1. gas-phase abstraction Pt(CH3)2(cod) + Br → Pt(CH2)(CH3)(cod) + HBr, cod: 1,5-cyclooctadiene: ωB97M-V//ωB97X-D3(BJ) (remark: this method missed its lab check on transition metals' reaction enthalpies) ΔH$_{rxn}$ at 298 K 46.7 kJ mol⁻¹, reaction Gibbs free energy (T = 100 °C, p = 1 bar) 35.0 kJ mol⁻¹, reaction Gibbs free energy (T = 200 °C, p = 1 bar) 31.6 kJ mol⁻¹, reaction Gibbs free energy (T = 300 °C, p = 1 bar) 28.0 kJ mol⁻¹, reaction Gibbs free energy (T = 400 °C, p = 1 bar) 24.4 kJ mol⁻¹
2. bilayer of boron phosphide on WSSe (Se-W-S from the bottom) midway between AbA Bc and AbA Ca stacking, stacking listed bottom to top, anions in uppercase, layers strained to a common in-plane lattice constant: HSE06-D3(BJ) on r2SCAN+rVV10 geometries (remark: not checked against measurements; sensitive to the layer spacing, which this method didn't relax) relative energy with respect to AbA Bc stacking 35.10 meV per unit cell
3. gas-phase dissociative ionization e⁻ + Ge(dmae)2 → Ge(dmae)⁺ + dmae + 2 e⁻, dmae: 2-dimethylaminoethoxo: B2GP-PLYP-D3(BJ)//ωB97X-D3(BJ) (remark: not checked against measurements) thermochemical threshold at 0 K 9.48 eV
4. polar orthorhombic (Pca21) HfO$_{2}$ with Sc on 12.5% of the cation sites and compensating vacancies on 3.12% of the O sites, (001) thin film, in-plane biaxial strain -2%, one Hf$_{28}$Sc$_{4}$O$_{62}$ quasirandom supercell, homogeneous ferroelectric switching along the Pbcm path in which O²⁻ penetrates the cation planes: r2SCAN (remark: not checked against measurements; includes an atom's hop to another site) transition-state energy for polarization switching, relative to the initial polar state 157.2 meV per formula unit, ΔE(reversed − initial), same dopant site occupancy 7.1 meV per formula unit, ½ΔP on switching, c-axis component 71.7 μC/cm2
5. dissociation of adsorbed HCHO into adsorbed HCO and H on PF$_{3}$-precovered Rh(111) (3.0 PF$_{3}$ per nm²), 1.01 nm² of surface per periodic cell: optB88-vdW//rev-vdW-DF2 (remark: the same calculation in rev-vdW-DF2 missed its lab check on clean surfaces' barriers; any barrier to entering the layer is left out) transition-state energy relative to the gas-phase reactant -0.93 eV
6. monoclinic O$_{2}$Zr in P2$_{1}$/c, zirconium-site magnesium (Mg$_{Zr}$), total magnetization (μB): 1 for q = +1, 0 for q = 0: HSE06 (remark: the same atoms are lower as another defect; the host also self-traps holes; such energies were too low in their lab check) E$_{abs}$ for hole photoemission to the valence band from q = +1 (vertical) 2.18 eV
7. β-Si$_{3}$N$_{4}$(0001) at a coverage of 6.0 F nm⁻² plus 6.0 NH nm⁻², reaction Si* + F* + iPrOH(g) → Si(OiPr)* + HF(g) at a top Si atom (originally bonded to 3 N and 1 F), simulation cell with a 1.50 nm² cross-section parallel to the surface: HSE06-D3(BJ)//r2SCAN+rVV10 (remark: not checked against measurements) ΔE$_{uptake}$ of the ligand 0.14 eV
8. a single Si adatom on W(100): r2SCAN+rVV10 (remark: this method missed its lab check on barriers; the slab's magnetism may be an artefact) hopping barrier along the easiest diffusion direction 2.130 eV, ΔE$_{hop}$, second easiest direction 2.231 eV, exchange-mechanism migration barrier of the adatom at the surface 2.442 eV
9. rhombohedral AlLaO$_{3}$, nickel at an interstitial site (Ni$_{i}$): HSE06 Ni–O nearest-neighbour bond length for charge +2 1.83 Å, Ni–O nearest-neighbour bond length for charge +1 1.96 Å, Ni–O nearest-neighbour bond length for charge 0 1.93 Å
10. Zn and Hf co-doped wurtzite GaN (8.33% and 8.33% of cation sites, respectively), (0001) epitaxial film, biaxial strain of +2%, alloy modelled by one Ga$_{40}$Zn$_{4}$Hf$_{4}$N$_{48}$ SQS, spatially uniform P reversal passing through hexagonal BN-like layers: r2SCAN (remark: not checked against measurements) transition-state energy for polarization switching, relative to the initial polar state 362.1 meV per formula unit, ΔE(reversed − initial), same dopant site occupancy -0.5 meV per formula unit, ½ΔP on switching, c-axis component 118.8 μC/cm2
11. amorphous phase of In-Ga-Zn-O with 1:3:6 cation stoichiometry, O atom (bonded to 3 In at 2.09 to 2.28 Å), no defects, quench #8: HSE06 on r2SCAN geometries (remark: such values missed their lab check; a learned potential made the glass) electric quadrupole coupling constant C_Q of the O-17 nucleus 5.62 MHz
12. TaSi$_{2}$(10$\bar{1}$2) surface reaction TaBr$_{5}$* → TaBr$_{4}$* + Br* (Si-terminated slab, 11.8 at./nm² of preadsorbed Si), 1.53 nm² of surface per periodic cell: r2SCAN+rVV10//rev-vdW-DF2 (remark: the same calculation in rev-vdW-DF2 missed its lab check on clean surfaces' barriers) barrier height from the adsorbed reactant to the transition state 0.09 eV, transition-state energy relative to the gas-phase reactant -1.57 eV
13. gas-phase reaction CHCCHCCO → CHCCHC + CO: optB88-vdW//PBE0-D3(BJ) (remark: not checked against measurements; a species has a lower, rearranged form) enthalpy of reaction at 298 K 414.3 kJ mol⁻¹
14. CH$_{3}$CH$_{2}$I adsorbate on Ru(0001) predosed with 1.3 dmbd per square nanometre, 1.59 nm² cell, dmbd: 2,3-dimethylbutadiene: rev-vdW-DF2 (remark: this method missed its lab check on clean surfaces; the clean surface's cell may differ in width) weakening of adsorption relative to the clean surface (positive if weaker) 0.15 eV
15. alpha-quartz SiO2 in P3221, Hf on Si's site next to interstitial Cu, charge +2, spin 1/2, about C1 symmetry, nucleus: O with 2 Si at 1.65 to 1.66 Å and 1 Cu at 2.24 Å, 2.24 Å from the atom with the most spin: HSE06 oxygen-17 hyperfine interaction tensor eigenvalue closest to zero -13.0 MHz, ¹⁷O A-tensor eigenvalue of intermediate magnitude -13.0 MHz, oxygen-17 hyperfine interaction tensor eigenvalue farthest from zero -30.9 MHz, core correction A$_{1c}$ to the ¹⁷O Fermi-contact hyperfine coupling 4.17 MHz
16. heavily yttrium-doped GaN (P63mc, 2.78% of the gallium replaced, 1.2×10²¹ dopant atoms/cm³), neutral dopants in a periodic supercell, undoped r2SCAN lattice parameters, without SOC: LAK on r2SCAN geometries (remark: not checked against measurements) conduction-band velocity normalised to the undoped value, after correction for supercell folding, at the energy to which one electron per dopant would fill the band 0.99, spectral weight retained by the unfolded CB at the energy that one electron per dopant would fill it to 96 %, site-projected CB weight on Y (at the filling level for 1 electron/dopant) 1.2 %, conduction-band character from the original atom on the dopant site before substitution, at the one-electron-per-dopant Fermi level 1.0 %
17. wurtzite AlN, silicon-oxygen pair (Si$_{Al}$–O$_{N}$), charge -1, spin 1/2, about Cs symmetry, nucleus: O with 3 Al at 1.75 to 1.82 Å, part of the defect, 2.73 Å from the atom with the most spin: PBEsol on HSE06 geometries ¹⁷O A$_{iso}$ 5.04 MHz, uniaxial hyperfine constant b of the oxygen-17 nucleus (A∥ = a + 2b) -3.43 MHz, ¹⁷O NQCC 3.40 MHz, Voronoi spin population of the atom 0.022 electrons
18. amorphous Ga-Zn-O with Ga:Zn = 2:1, O atom (neighbours Ga at 1.83 Å (which has 4 O), Ga at 1.83 Å (3 O), Zn at 1.97 Å (4 O); 2.88 Å from the defect) at an O vacancy (charge +1; the missing O was bonded to 2 Ga and 1 Zn; nearest metals Ga at 1.9 Å, Zn at 2.5 Å, Zn at 2.9 Å, Ga at 3.2 Å and Ga at 3.5 Å): r2SCAN (remark: a learned potential made the glass; this form is never the stable one in HSE06) local s spin magnetization inside the PAW sphere 0.008 electrons, on-site p spin magnetisation within the PAW radius 0.068 electrons
19. O vacancy near the amorphous HfO$_{2}$/amorphous SiO$_{2}$ interface (model 2), within non-crystalline HfO$_{2}$, 0.3 Å from interface no. 1: r2SCAN (remark: one site in one model; a metastable level in HSE06; a lower structure may be missing; the same calculation in HSE06 missed its lab check) +2/+1 CTL referenced to the VBM of amorphous HfO$_{2}$ 3.45 eV
20. perovskite BaTiO3 with 1 La for Ba and 1 N for O in 8 formula units, lowest arrangement found, stress-free, space group Cm, pseudocubic axes a ≤ b ≤ c: r2SCAN+rVV10 (remark: not checked against measurements) lattice parameter a 3.976 Å, unit cell parameter b 3.976 Å, c 4.031 Å, volume per formula unit 63.74 Å^3, mean interoctahedral B–X–B bond angle 172.7 deg, maximum deviation of the cell angles from 90° 0.1 deg
21. dimerized Si(100)-(2×1) with one terminal Si-Br bond per dimer atom, etch step (*Si)2(*SiBr)SiBr + NH3(g) → (*Si)2(*SiBr)Si(NH2) + HBr(g) (NH3 replacing Br), computational cell spanning 1.18 nm² in the surface plane: r2SCAN+rVV10 (remark: this method missed its lab check on barriers) E$_{a}$ (from the adsorbed state) 0.44 eV, TS energy relative to isolated reactants 0.24 eV, reverse barrier height (from an intermediate state) 0.21 eV, overall barrier height (greatest energy of any state above any preceding one, desorption steps included) 0.59 eV
22. amorphous phase of In-Ga-Zn-O with 1:4:1 cation stoichiometry, Zn atom (bonded to 4 O; 3.99 Å from the defect) at an O vacancy holding one H (charge +1; as H on metal; the missing O was bonded to 1 In and 2 Ga; nearest metals Ga at 2.0 Å, In at 2.1 Å, Ga at 2.2 Å, Ga at 3.1 Å and In at 3.6 Å): HSE06 on r2SCAN geometries (remark: such values missed their lab check; a learned potential made the glass) ⁶⁷Zn quadrupolar coupling constant C_Q 18.3 MHz
23. the reaction Al(C2H5)3* → Al(C2H5)2* + C2H5* on Al-terminated θ-CuAl2(001) precovered with 2.2 Me-amd per nm², 1.83 nm² cell, Me-amd: N,N'-dimethylacetamidinate: optB88-vdW//rev-vdW-DF2 (remark: the same calculation in rev-vdW-DF2 missed its lab check on clean surfaces' barriers; the surface itself rearranges; the layer has a lower arrangement that the search missed; the barrier may be too high, as the path starts above the reactants' lowest state; the saddle has no imaginary mode on a rigid slab; the layer rearranges into a higher form than its reference, and a lower one may exist) barrier height from the adsorbed reactant to the transition state 0.71 eV
24. Ga$_{2}$O$_{3}$ (amorphous), O atom (neighbours Ga at 1.80 Å (which has 4 O), Ga at 1.83 Å (4 O); 2.9 Å from the defect) at an O vacancy holding two H (charge 0; as two H on metals; the missing O was bonded to 3 Ga; nearest metals Ga at 1.7 Å, Ga at 2.1 Å, Ga at 2.9 Å, Ga at 3.2 Å and Ga at 3.5 Å): HSE06 on r2SCAN geometries (remark: such values missed their lab check; a learned potential made the glass) electric quadrupole coupling constant C_Q of the O-17 nucleus 5.65 MHz, EFG asymmetry parameter η 0.75
25. cubic AlPt in P2$_{1}$3, substrate-free layer, 1.22 nm thick, parallel to the (100) plane, 10-atomic-layer slab, both surfaces Al/Pt-terminated and cut 0.92 Å above the next Al/Pt layer, ordered N adlayer on the top surface at 4.2 atoms/nm²: PBEsol + non-self-consistent spin-orbit coupling on rescaled r2SCAN geometries DOS at E$_{F}$ per conductor atom 0.219 states/(eV atom)
26. Zn at the Σ13 (431)[-111] symmetric tilt grain boundary in fcc Cu, one solute atom per 0.98 nm²: r2SCAN (remark: only its sign was checked against measurements) Rice-Wang change in work of separation per solute atom, solute at its most stable site on either fracture surface (negative if embrittling) -0.18 eV, ΔW$_{sep}$ per unit area with the solute on its preferred fracture surface, at the most stable site -0.03 J m⁻²
27. isolated slab with 5 metal-atom layers built from bulk antipolar Pbca Hf$_{0.5}$Zr$_{0.5}$O$_{2}$ in the (211) orientation, indexing cell: 10.0 × 5.2 × 5.1 Å, cation order: alternating Hf/Zr planes, HF coverage: 3 per 90 Å² cell on each face: r2SCAN+rVV10 (remark: not checked against measurements; sensitive to the arrangement of H) mean bond length of F bound to 1 cation (at the face with the lower vacuum level) 2.01 Å, mean Bader charge of F bound to 1 cation (at the face with the lower vacuum level) -0.76 e, mean cation–F bond length for 2-coordinate F on the lower-vacuum-level side 2.19 Å, average QTAIM atomic charge of F coordinated to 2 cations at the surface with the lower vacuum level -0.78 e, mean cation–O bond length for 3-coordinate O on the lower-vacuum-level side 2.14 Å, average QTAIM atomic charge of O coordinated to 3 cations at the surface with the lower vacuum level -1.31 e
28. Al-doped tetragonal (P42/nmc) ZrO$_{2}$ with Al on 12.5% of cation sites and compensating vacancies on 3.12% of O sites, epitaxial constraint: polar phase (111), biaxial strain +2%, orientation of lowest energy for this phase, 1 SQS, Zr$_{28}$Al$_{4}$O$_{62}$: r2SCAN (remark: the same calculation in r2SCAN+rVV10 missed its lab check; the polar phase is strongly distorted; the tetragonal cell is distorted, and is tetragonal only on average) energy difference from the polar Pca2_1 film, E − E$_{film}$(Pca2_1) -15.1 meV per formula unit
29. fifth transition state in the aqueous cleavage of the Si-Si bond of SiF3-Si(SiH3)(GeH3)2 (a cluster model of SiGe) by HF2⁻, 3 further explicit waters, etchant at 1 mol/L, associative path; at this point: 2 H transfers: B3LYP-D4/C-PCM Si–Si_LG distance (LG: leaving group) 4.447 Å, imaginary-mode frequency ν$_{i}$ (magnitude) 408 cm-1
30. single interstitial Be atom in a-Ni$_{60}$Nb$_{40}$, relaxed from the largest voids, site-averaged: r2SCAN (remark: a learned potential made the glass) magnetic moment of Be at the easiest hop's saddle 0 μ_B, d$_{NN}$(Be) at the saddle point of the lowest-barrier hop 2.06 Å
31. ZrF$_{4}$ (β polymorph), ($\bar{1}$11) surface, ligand transfer F* + HCOOH → HCOO* + HF, which hands HCOO to a top Zr atom (originally bonded to 6 F), simulation cell with a 1.80 nm² cross-section parallel to the surface: r2SCAN+rVV10 (remark: the saddle may be that of another motion) zero-point energy correction to the activation barrier, relative to the adsorbed state -0.09 eV, ZPE correction to E$_{TS}$ (referenced to separated reactants) -0.02 eV
32. GaN(10$\bar{1}$0) with one NH$_{2}$ on each surface Ga atom and one H on each surface N atom, Ga atom (in CH5GaN; bonded to N and C, and to 2 N of the surface) of the adsorbed product of the step N-GaMe2* + NH3 → N-GaMe(NH2)* + CH4 (earlier: GaMe3 binds at N-H and loses Me as CH4), surface coverage 1.01 nm⁻²: HSE06 ΔSCF on r2SCAN+rVV10 geometries (remark: its lab check passed, but had no case like this; its calibration, in a metal, may not carry over; the product may have lower forms) Ga 2p3/2 binding energy (referenced to the vacuum level of the adsorbate-free surface, calibrated to one measured line) 1121.15 eV